r²SCAN+rVV10 run on B8AsP in R3m, #160 finished: ΔE_f = -0.24 eV/atom
DFT-r2SCAN run on RaNiO3 in R-3m, #166 finished: ΔE_f = -1.79 eV/atom
DFT-HSE06 run on Cs4ZnSnBi2Te2 in P-4m2 finished: ΔE_f = -0.51 eV/atom
DFT-r2SCAN run on HfTaCAs in P63mc, #186 finished: ΔE_f = -0.93 eV/atom
DFT-r2SCAN run on LiMg2AlS4 in I-4, #82 finished: ΔE_f = -1.55 eV/atom
DFT-r2SCAN run on CaGa2Si2As2 in R-3m, #166 finished: ΔE_f = -0.54 eV/atom
r²SCAN+D4 run on AlBSe3 in Cc, #9 finished: ΔE_f = -0.50 eV/atom
rev-vdW-DF2 run on Pb3BiAuS5 in Cm finished: ΔE_f = -0.43 eV/atom
DFT-r2SCAN run on ordered W0.5Mo0.5 in Cmmm, #65 finished: ΔE_f = 0.00 eV/atom
DFT-r2SCAN run on La4Ti2W7O27 in Cmmm, #65 finished: ΔE_f = -2.82 eV/atom
DFT-HSE06 run on Zn3Be2S5 in I-4m2, #119 finished: ΔE_f = -1.02 eV/atom
DFT-r2SCAN run on Tl4SrTe3 in I4/mcm finished: ΔE_f = -0.78 eV/atom
r²SCAN+rVV10 run on Cs3KNa2Y2(O2)F10 in Immm, #71 finished: ΔE_f = -3.32 eV/atom
r²SCAN+U run on MgNiP2O7 in C2 finished: ΔE_f = -2.46 eV/atom
DFT-r2SCAN run on BeCo2N2 in Pm finished: ΔE_f = -0.04 eV/atom
DFT-r2SCAN run on NaBe6Al4SbO15 in R3m finished: ΔE_f = -2.82 eV/atom